Crystal; Space group; Case; Functional; Remark; E_form [eV/atom]
TiSnSe4; P2/m, monoclinic; -; PET-OMat-S (machine-learned potential); doubtful: it includes the strain energy of another functional's geometry; -0.65
BiSbI6; R-3; -; r²SCAN+D3(BJ); doubtful: it includes the strain energy of another functional's geometry; -0.72
CaTlScN2; R3m, rhombohedral; -; PBE; doubtful: it includes the strain energy of another functional's geometry; -0.77
InGaSTe; Pmn2_1, orthorhombic; -; PET-OMAD-S (machine-learned potential); -; -0.37
AlInGaB3N3P3; P3, trigonal; -; MS2; doubtful: it includes the strain energy of another functional's geometry; -0.50
Sr3HfNb2O9; Cmmm, orthorhombic; -; PBEsol; -; -3.13
Al4In2PAs5; Pm, monoclinic; -; PBEsol; -; -0.36
InB2P3; Imm2, orthorhombic; -; PBEsol; -; -0.13
BaAgAs; P6_3/mmc, hexagonal; -; LDA; -; -0.83
Ta2Sn2Se7S; -; sheet; SevenNet-0 (machine-learned potential); -; -0.62
Sr2TiRuO6; I4/m, tetragonal; -; PBE; -; -2.50
SrGeTeS6; P312; -; r²SCAN; doubtful: it includes the strain energy of another functional's geometry; -0.46
CsAlSO; Imma, orthorhombic; -; LDA; -; -2.06
Ge2SiN4; Pm, monoclinic; -; PET-OMAD-S (machine-learned potential); -; -0.54
ordered In0.5Ga0.5Te; R-3m, rhombohedral; -; r²SCAN+SOC; doubtful: it includes the strain energy of another functional's geometry; -0.29
LuTaO4; Pc, monoclinic; -; PBE; -; -3.26